DFT results

Ge₄Si₃ (#160) was studied in r2SCAN, where its calculated Eg equals 0.63 eV.
Within MACE-MPA-0 (machine-learned potential), PbHg₃S₃Te (#160) (remark: without LO-TO splitting) is found to have an ω_max(Γ) of 226 cm⁻¹.
Within LDA, sodium silver thallium fluoride (Na₂AgTlF₆) (#146) is found to have a me* of 0.57 m0.
hafnium platinum silicide (Hf₂PtSi₂) (#12) was studied in r2SCAN, where its incompressibility equals 180 GPa.
Within rVV10, C₄H₅BrN₂O (#2) (under biaxial strain of -3% in the (001) plane, other dimensions fixed) is found to have a hole eff. mass (directional harmonic avg.) of 2.682 m0, an elastic strain energy of 3.190 meV atom⁻¹ and a half-trace of the in-plane stress tensor (compression negative) of -1.811 GPa.
Within HSE06, scandium manganese germanide (ScMnGe) (#62) (remark: not the ground state) is found to have a calculated Eg of 0.00 eV.
ordered HgS₀.₄Te₀.₆ (#119) was studied in PET-OMat-S (machine-learned potential), where its elastic constant C44 equals 16.44 GPa, its Poisson's ratio νH in the Hill approximation equals 0.354, its longitudinal sound velocity vl (polycrystalline) equals 2.722 km/s, its polycrystalline shear wave velocity equals 1.294 km/s and its Debye temperature (elastic) equals 135.4 K.
In₂Al₂NAs₃ (#156) was studied in SCAN, where its density of electronic states g(E) within roughly 0.2 eV on either side of the Fermi level equals 0.082 states/eV per atom.
Within LDA+U, nickel(III) chloride (#148) is found to have a net magnetic moment μ of 0.25 Bohr magnetons per atom.
titanium disulphide (#194) was studied in MS-PBEl, where its density of electronic states g(E) within roughly 0.2 eV on either side of the Fermi level equals 0.188 states/eV per atom.
titanium iridium silicide (TiIrSi) (#62) (under uniaxial strain of -0.5% in the [001] direction) was studied in r2SCAN, where its distance from titanium to the furthest atom in its first coordination sphere equals 2.920 Å and its ⟨ε⊥⟩ equals 0.166 %.
Within MACE-MPA-0+D3(BJ) (machine-learned potential), lutetium indium chloride (LuInCl₆) (#15) (remark: without LO-TO splitting) is found to have an ω_max(Γ) of 274 cm⁻¹.